RuAl2 in I4/mmm, Au substituting for Ru, 1 in 9 by B3LYP (remark: doubtful) -> net spin moment of the cell 0.000 μB, largest spin moment on one atom 0.000 μB
PtNiZn$_{2}$ intermetallic, thin film exposing the (110) face, ~9 Å thick ({101} of the parent tetragonal lattice), outermost Ni replaced by Pd by RPBE (remark: doubtful) -> theoretical band gap 0.00 eV
gallium(III) phosphide in R$\bar{3}$m, neutral antisite gallium on the phosphorus sublattice (GaP), P-rich chemical potentials, 28 atoms per supercell, biaxial ε$_{∥}$ = +0.75% in (0001) by GGA-PBE -> defect formation energy 2.40 eV
ZrSnS2Se2 in Pm, neutral O interstitial, 24-atom cell, from the pure elements by SevenNet-l3i5 (machine-learned potential) (remark: doubtful: it includes the strain energy of another functional's geometry) -> defect formation energy -1.19 eV
I1 P1 Zn2 in R3m, (11$\bar{2}$0) surface, 4.0 Å slab by GGA-PBEsol -> ionization energy 5.89 eV
Y$_{3}$InN$_{4}$ (yttrium indium nitride) in R$\bar{3}$m, neutral indium-site vacancy (VIn), +1.2% biaxial strain in the (0001) plane (cubic {111}), 32-atom supercell by r2SCAN+D3(BJ)-ATM (remark: doubtful: the moment doesn't fit the electron count, so bands are partly filled on this k-mesh) -> net spin moment of the cell 2.356 μB, largest spin moment on one atom 0.282 μB
ordered MoS$_{0.25}$Se$_{0.25}$Te$_{1.5}$, neutral tellurium-site vacancy (VTe) (site 3 of 6) in a sheet, 24-atom simulation cell by GGA-PBEsol (remark: doubtful) -> work function 4.79 eV
Ge1 N4 Si2 in P2$_{1}$/m, (010) surface, 5.9 Å slab by GGA-PBEsol -> theoretical band gap 1.68 eV
N4 O1 S1 Ti4 in Cm by MACE-MPA-0 (machine-learned potential) -> shear modulus (Hill average) 21.84 GPa, Young's modulus (Hill average) 57.61 GPa, highest zone-centre vibration of the computed cell 716.8 cm⁻¹
Al3 As1 Ga3 Sb5 in Cm by PET-OMat-S (machine-learned potential) -> energy of formation -0.17 eV/atom
disilicon dinitride oxide in Cmc2$_{1}$ by GGA-PBE -> theoretical band gap 4.93 eV
HfSnO$_{4}$ (hafnium tin oxide) in Cmmm by PBE0@PBE -> theoretical band gap 4.65 eV
CuSnAs2 in I-42d, (110) surface, 4.1 Å film by GGA-PBE -> surface energy 0.53 J/m2
Sb2Se2Te in R3m, sheet, 2 layers by PBE+D3(BJ) (remark: doubtful) -> ionization energy 4.57 eV
Bi2O2S in I4/mmm, (100) surface, 5.7 Å film by GGA-PBEsol -> mean distance to the nearest neighbour 2.363 Å, distance between the film's outermost nuclei 4.168 Å, shortest distance between two atoms 2.109 Å
orthorhombic indium(II) sulfide in Pnnm by PET-MAD-S 1.6+D3(BJ) (machine-learned potential) -> energy of formation -0.77 eV/atom; vs measured: formation enthalpy -140.6 kJ/mol (298 K)
sodium yttrium sulfide in R$\bar{3}$m, (11$\bar{2}$0) surface, 4.0 Å slab by GGA-PBE -> electron affinity 2.51 eV
SrHfCO in R3m, (11-20) surface, 3.4 Å film by HSE06@PBE -> theoretical smallest direct gap 1.429 eV
ordered W$_{0.5}$Mo$_{0.5}$SSe in Cm, two-dimensional (2D) nanosheet, 2-layer slab by r2SCAN+D3(BJ) -> hole mass (harmonic mean over directions) 1.264 m_e
ordered In$_{0.25}$Ga$_{0.75}$Se in P3m1, substitutional tin impurity at the gallium site (SnGa) (site 3 of 3), 16.7% Sn doping by PBE+D3(BJ) -> theoretical gap between filled and empty levels 0.000 eV
ordered In$_{0.125}$Ga$_{0.5}$Al$_{0.375}$Sb$_{0.5}$As$_{0.5}$ in Pm by PBEsol+D3(BJ) (remark: doubtful: it includes the strain energy of another functional's geometry) -> energy of formation -0.12 eV/atom
B19 WIr in Pmma, (100) surface, 6.7 Å slab by r²SCAN -> mean distance to the nearest neighbour 2.664 Å, distance between the film's outermost nuclei 4.356 Å, shortest distance between two atoms 2.653 Å
Bi1 Ge1 In1 Te4 in R3m by rVV10 -> lattice constant a 4.390 Å, lattice constant c 40.99 Å, density 6.604 g/cm³, mean distance to the nearest neighbour 3.033 Å, mean spacing of the layers 13.66 Å
Mo1 S2 Se2 Sn1 in P3m1, neutral antisite sulfur on the molybdenum sublattice (SMo) (site 1 of 2), pure-element reservoirs, 36-atom supercell by rVV10 -> defect formation energy 3.95 eV
WSiC2 in P3m1, Al substituting for Si (site 2 of 3), 1 in 12 by r2SCAN+D3(BJ)-ATM -> substitution energy 0.03 eV
Hf$_{2}$Al$_{3}$NbC$_{6}$ (hafnium aluminum niobium carbide) in C2 by r²SCAN -> theoretical band gap 0.00 eV
hexagonal close-packed nickel, (10$\bar{1}$0) surface, 12.7 Å slab by GGA-PBEsol -> surface energy 2.36 J/m2; vs measured: Ni (Fm-3m): mean surface energy 1.73 J/m²
TiFe in Pm-3m, (110) surface, 10.3 Å film by GGA-PBEsol (remark: doubtful) -> surface energy 2.89 J/m2
LiNbO2 in Cmcm, under -1% of biaxial strain in the (11-20) plane by HSE -> theoretical widest gap near the Fermi level 2.461 eV, theoretical gap between filled and empty levels 2.306 eV
Ge4 Hf4 Sc3 Si4 Zr1 in Cm by SevenNet-l3i5 (machine-learned potential) -> volume 18.3 Å³/atom
B2 W$_{0.5}$Mo$_{0.5}$, (110) surface, 17.8 Å slab by rev-vdW-DF2 -> work function 4.86 eV
ordered Ta$_{1.5}$Nb$_{1.5}$Ga$_{2}$ in Amm2, substitutional tin impurity at the gallium site (SnGa) (site 1 of 3), 25% Sn doping by GGA-PBEsol -> density of states within about 0.4 eV of the Fermi level 0.403 states/eV per atom